Calculated properties

1. MoNi2Cu [P4/mmm], (110) surface, 5.5 Å film: DFT-PBEsol surface energy 2.65 J/m2
2. AgSn₂Se₃ (010) [Immm, no. 71], 5.7 Å film: r2SCAN-L (remark: doubtful: it includes the strain energy of another functional's geometry) surface energy 0.18 J/m2
3. Pd₂P (110) [Fm3̄m, no. 225], 10.0 Å film: PET-OMAD-S (machine-learned potential) surface energy 0.92 J/m2
4. FeRh₅Ga₄ (110) [P4/mmm, no. 123], 8.4 Å film: AM05 (remark: doubtful: it includes the strain energy of another functional's geometry) surface energy 1.73 J/m2